Simulation summary

At the DFT (LDA) level, As3Ga7Sb4 [Cm] (remark: doubtful: it includes the strain energy of another functional's geometry) shows a ΔHf of -0.19 eV per atom.
At the DFT (r2SCAN) level, C2HfSi [P3m1] (remark: doubtful) shows a ΔHf of -0.21 eV per atom.
According to SCAN, Ga2NP [Ima2] (C2 order) (remark: doubtful: it includes the strain energy of another functional's geometry) has a ΔHf of -0.27 eV per atom.
At the DFT-PBE level, Lu3NiGa10 [Cm] shows a ΔHf of -0.44 eV per atom.
According to MACE-MPA-0 (machine-learned potential), CoCu3 [Pmmm] has a ΔHf of 0.12 eV per atom.
According to DFT-PBE, Ag3Cu3Sb2 [Pmm2] (remark: doubtful: it includes the strain energy of another functional's geometry) has a ΔHf of 0.15 eV per atom.
At the DFT-PBE level, RuNiSi2 [Pmn21] shows a ΔHf of -0.59 eV per atom.
According to DFT (r2SCAN), C4HfTa3 [Pmmm] (remark: doubtful: it includes the strain energy of another functional's geometry) has a ΔHf of -0.86 eV per atom.
At the PET-OMat-S+D3(BJ) (machine-learned potential) level, W3MoSe6Te2 [Pmm2] shows a ΔHf of -0.45 eV per atom.
At the r2SCAN+rVV10 level, TaV2RuCN3 [P3m1] (remark: doubtful: it includes the strain energy of another functional's geometry) shows a ΔHf of -0.63 eV per atom.
According to MACE-MPA-0 (machine-learned potential), O3SbTl [R-3] has a ΔHf of -1.07 eV per atom.
At the SevenNet-l3i5 (machine-learned potential) level, CuNi5Sn6 [P-3m1] shows a ΔHf of -0.21 eV per atom.
According to rev-vdW-DF2, B3InN2P2 [P-6m2] has a ΔHf of 0.54 eV per atom.
According to PBE+D3(BJ), CdMgO3Zn [P3m1] (remark: doubtful: it includes the strain energy of another functional's geometry) has a ΔHf of -1.70 eV per atom.
At the MS2 level, O6PbSrZr2 [Cmmm] (remark: doubtful: it includes the strain energy of another functional's geometry) shows a ΔHf of -3.04 eV per atom.
At the DFT (r2SCAN) level, AlHf2O8V [I-4] (remark: doubtful: it includes the strain energy of another functional's geometry) shows a ΔHf of -3.36 eV per atom.
At the BLYP level, CoNiGe2 [Pmn21] shows a ΔHf of -0.08 eV per atom.
At the PBE+D3(BJ) level, MoReS3Se [P3m1] shows a ΔHf of -0.64 eV per atom.
According to DFT-PBEsol, Cs2PbS3 [Cmcm] has a ΔHf of -0.75 eV per atom.
According to DFT-PBE, Cu9V2Zr [R-3m] has a ΔHf of 0.13 eV per atom.
According to SCAN, Mo2SSe2Te5W2 [Cm] (remark: doubtful: it includes the strain energy of another functional's geometry) has a ΔHf of -0.32 eV per atom.
At the TPSS level, MoTaTe4 [P-6m2] (remark: doubtful: it includes the strain energy of another functional's geometry) shows a ΔHf of -0.28 eV per atom.
At the DFT-PBE level, In2NP [P3m1] shows a ΔHf of 0.10 eV per atom.
According to PBE+D3(BJ), Al5P3As2 [R3m] (remark: doubtful: it includes the strain energy of another functional's geometry) has a ΔHf of -0.50 eV per atom.